First-principles data

When HfTaNb₂C₄ (Cmmm) is calculated with r²SCAN, the unit-cell parameter a is 6.382 angstrom, the cell parameter along the b axis is 9.030 angstrom and the lattice parameter c is 3.187 angstrom. We ran r²SCAN on a (101̄0)-oriented surface of Al₂Cu (P3̄m1) (thickness t = 9.8 Å) and found that its workfunction is 4.02 eV. When a neutral germanium vacancy (VGe) (site 3 of 4) in GeSi₃ (P3m1) (Si-rich limit, 48-atom supercell) is calculated with r2SCAN+rVV10 (remark: doubtful: it includes the strain energy of another functional's geometry), the ΔEf is 3.33 eV. We ran PBEsol+D3(BJ) on a (001)-oriented surface of α-NaHg (thickness t = 5.3 Å) and found that its workfunction is 2.84 eV. We ran GGA-PBE on Na₃AgLi₄S₄ (P4̄3m) and found that its V/N is 19.4 A^3/atom. When a (112̄0)-oriented surface of SnGe₂SSe₂ (P3m1) (thickness t = 4.0 Å) is calculated with HSE03, the computed E_gap is 1.42 eV. We ran LAK on a (112̄0)-oriented surface of CdBe₄S₃Se₂ (R3m) (thickness t = 7.2 Å) and found that its ionization potential (IP) is 6.37 eV. When a 2D sheet of 1T-hafnium diselenide (2 monolayers) is calculated with PBE+D3(BJ), the cleavage energy is 0.45 J m-2.